Compound & Symmetry & System & Method & Remark & Result \\
\hline
MgBeO2 (magnesium beryllium oxide) & Pna21, No. 33 & Mg vacancy & r2SCAN with HSE06 band edges & - & transition level above valence band (-1/-2) 2.98 eV; transition level below conduction band (-1/-2) 3.57 eV \\
perovskite lanthanum yttriate & - & H interstitial defect & DD-RSH-CAM & further charges may be stable & transition level above valence band (+1/-1) 4.62 eV; transition level below conduction band (+1/-1) 3.02 eV \\
Sn3O4 & P42/mbc & F on O's site, site 8g at 0.33 0.83 0.25 & DD-RSH-CAM & - & transition level above valence band (+1/-1) 2.11 eV; transition level below conduction band (+1/-1) 0.80 eV \\
Sr2Ca(BO3)2 & R-3m, No. 166 & substitutional N on the O site & HSE06 & The perfect crystal gains by a distortion that a defect or a carrier set off in another calculation, so it is probably unstable at 0 K, and these numbers are for the undistorted form & transition level above valence band (+1/0) 0.48 eV; transition level below conduction band (+1/0) 4.74 eV; transition level above valence band (0/-1) 2.42 eV; transition level below conduction band (0/-1) 2.80 eV \\
Ruddlesden-Popper Sr2HfO4 & I4/mmm, No. 139 & interstitial Hf & HSE06 & The perfect crystal gains by a distortion that a defect or a carrier set off in another calculation, so it is probably unstable at 0 K, and these numbers are for the undistorted form & transition level above valence band (+4/+2) 3.92 eV; transition level below conduction band (+4/+2) 1.35 eV \\
barium aluminum borate difluoride & P-62c, No. 190 & F vacancy & HSE06 & further charges may be stable & transition level above valence band (+1/0) 6.06 eV; transition level below conduction band (+1/0) 2.24 eV; transition level above valence band (0/-1) 6.38 eV; transition level below conduction band (0/-1) 1.92 eV \\
YInO3 & P63cm & Cl on O's site, site 6c at 0.36 0 0.44 & HSE06 & - & transition level above valence band (+1/0) 3.56 eV; transition level below conduction band (+1/0) 0.03 eV \\
pyrite platinum diphosphide & - & substitutional Ge on the P site & HSE06 & - & transition level above valence band (0/-1) 0.00 eV; transition level below conduction band (0/-1) 1.68 eV \\